| formula | symmetry | system | method | remark | result |
|---|---|---|---|---|---|
| amorphous Ni50Zr50 with one added Na atom | - | relaxed from the largest voids, mean over sites | r2SCAN | a learned potential made the glass | Bader charge of Na (at the easiest hop's saddle) 0.70 e; Bader volume of Na (at the easiest hop's saddle) 7.6 Å³; magnetic moment of Na (at the easiest hop's saddle) 0 μB; distance from Na to its nearest atom (at the easiest hop's saddle) 2.53 Å |
| Ti2AlC | P63/mmc | Na on Al's site | r2SCAN | a structure wasn't relaxed in its final electronic state | Bader charge of Na 0.69 e; magnetic moment of Na 0.13 μB; relaxation volume 7.7 Å³; shortest Na-Ti distance 2.95 Å; shortest Na-Al distance 3.10 Å |
| one Na atom on free-standing monolayer 1H-MoS2 with two S vacancies, one in each face and as close as they can be, at 4% biaxial tension | - | where it lands | r2SCAN+rVV10 | - | Bader charge of Na 0.89 e; Hirshfeld moment of Na 0.01 μB; net spin moment 1 μB; shortest Na-S distance 3.07 Å; shortest Na-Mo distance 3.28 Å |
| IrSi | Pnma, #62 | Na_Si | r2SCAN | - | Bader charge of Na 0.75 e; magnetic moment of Na 0 μB; relaxation volume 6.1 Å³; shortest Na-Ir distance 2.64 Å; shortest Na-Si distance 2.79 Å |
| MoP | P-6m2, #187 | Na_Mo | r2SCAN | - | Bader charge of Na 0.78 e; magnetic moment of Na 0 μB; relaxation volume 6.7 Å³; shortest Na-P distance 2.55 Å; shortest Na-Mo distance 3.18 Å |